Simulation summary

According to rev-vdW-DF2, WOBr2I2 [P-1] (ordering with P-1 symmetry, 71% of pairs unlike) has an energy difference ΔE with respect to the C2/m ordered configuration of 5.483 meV atom⁻¹.
According to r2SCAN50, Ba2OHI [P-1] (ordering with P-1 symmetry, 57% of pairs unlike) (remark: doubtful: it includes the strain energy of another functional's geometry) has an energy difference ΔE with respect to the C2/m ordered configuration of -1.010 meV atom⁻¹.
At the PET-OMAD-S (machine-learned potential) level, ordered Sn0.5Ge0.5Se [Pmmm] shows an energy difference ΔE with respect to the C2/m ordered configuration of 17.66 meV atom⁻¹.
At the r2SCAN0 level, Hf3PtSe8 [P1] (P1 ordering) (remark: doubtful: it includes the strain energy of another functional's geometry) shows an energy difference ΔE with respect to the C2/m ordered configuration of 32.59 meV atom⁻¹.
At the ωB97X level, Pb3HgTe4 [P1] (P1 order with 46% unlike pairs) (remark: doubtful: it includes the strain energy of another functional's geometry) shows an energy difference ΔE with respect to the C2/m ordered configuration of -40.05 meV atom⁻¹.
At the r2SCAN+rVV10 level, W2Rh2CoAl5 [P1] (Cm ordering) (remark: doubtful: it includes the strain energy of another functional's geometry) shows an energy difference ΔE with respect to the C2/m ordered configuration of 2.736 meV atom⁻¹.
According to PET-MAD-S 1.6 (machine-learned potential), V2MoSe6 [P-1] (P-1 ordering) (remark: doubtful: it includes the strain energy of another functional's geometry) has an energy difference ΔE with respect to the C2/m ordered configuration of 21.46 meV atom⁻¹.
According to DFT-r2SCAN, GaNbO4 [P1] (ordering with P1 symmetry, 62% of pairs unlike) has an energy difference ΔE with respect to the C2/m ordered configuration of 73.54 meV atom⁻¹.
According to r2SCAN+D4, Ba4Cu2Au [P1] (Cm ordering) (remark: doubtful: it includes the strain energy of another functional's geometry) has an energy difference ΔE with respect to the C2/m ordered configuration of -15.94 meV atom⁻¹.
At the DFT (LDA) level, Li2TaO3 [C2/m] (Imm2 ordering) (remark: doubtful: it includes the strain energy of another functional's geometry) shows an energy difference ΔE with respect to the C2/m ordered configuration of -29.69 meV atom⁻¹.
According to HSE06+D3(BJ), HfTiSe4 [Cm] (remark: doubtful: it includes the strain energy of another functional's geometry) has an energy difference ΔE with respect to the C2/m ordered configuration of 1.023 meV atom⁻¹.
According to DFT-PBEsol, Cs2NaLi2Br5 [P1] (Cm ordering) has an energy difference ΔE with respect to the C2/m ordered configuration of 42.66 meV atom⁻¹.
At the HISS level, IrSnTe4 [C2/m] (ordering with P2/m symmetry, 0% of pairs unlike) (remark: doubtful: it includes the strain energy of another functional's geometry) shows an energy difference ΔE with respect to the C2/m ordered configuration of 47.81 meV atom⁻¹.
At the DFT-r2SCAN level, Y2SnTe4 [P-1] (P-1 ordering) shows an energy difference ΔE with respect to the C2/m ordered configuration of 0.653 meV atom⁻¹.
According to vdW-DF2, Ag2Sb2MnSe6 [C2] (C2 order with 44% unlike pairs) (remark: doubtful: it includes the strain energy of another functional's geometry) has an energy difference ΔE with respect to the C2/m ordered configuration of -4.409 meV atom⁻¹.
At the HSEsol level, V10NbW [P2/m] (remark: doubtful: it includes the strain energy of another functional's geometry) shows an energy difference ΔE with respect to the C2/m ordered configuration of -3.261 meV atom⁻¹.